Computed values

With PBEsol, we obtain for NiPtIr$_{12}$ (P$\bar{1}$, no. 2) a volume of 13.9 Å^3/atom.
Calculations on Cd$_{4}$ZnS$_{5}$ (I$\bar{4}$m2, no. 119) with BEEF-vdW yield a formation enthalpy of -0.72 eV/atom.
With PET-MAD-S 1.6 (machine-learned potential), we obtain for ZrZn2Ga (P63/mmc) a formation enthalpy of -0.21 eV/atom.
Calculations on Pb2GeHgTe4 (Cmmm) with HSE06 yield an average DOS within approximately ±0.2 eV of the Fermi level of 0.209 states/eV per atom.
With PET-OMat-S (machine-learned potential), we obtain for Pd$_{2}$AuGa (P4$_{2}$/mmc, no. 131) a lowest zone-center optical phonon frequency (negative if imaginary) of -25.15 cm-1.
Calculations on Hf$_{2}$TaS$_{5}$Te (P3m1, no. 156) (+1.6% isotropic strain within the (0001) plane) with r2SCAN+D3(BJ) (remark: doubtful) yield a strain energy of 5.411 meV/atom.
Calculations on PuS (Pm-3m) with HSEsol yield a maximum site-projected spin moment of 5.663 Bohr magnetons.
With HSE06, we obtain for InSnCrCl6 (P3) a calculated E$_{g}$ of 2.74 eV.
Calculations on CdZn5Se4Te2 (P31m) (-0.8% biaxial strain in the (0001) plane) with LDA yield a directional harmonic mean hole mass ⟨1/m$_{h}$*⟩⁻¹ of 0.216 m_0.
Calculations on ZnIn$_{2}$GeO$_{6}$ (R3, no. 146) (-1.6% uniaxial deformation along [0001]) with PBEsol yield a calculated E$_{g}$ of 1.47 eV.
Calculations on Al$_{2}$NP (R3m, no. 160) (at 8 GPa) with sX-LDA yield a calculated E$_{g}$ of 0.00 eV.
Calculations on CO$_{2}$ (carbon dioxide) (Pnma, no. 62) (at 3 GPa) with TPSSh yield a calculated E$_{g}$ of 8.16 eV.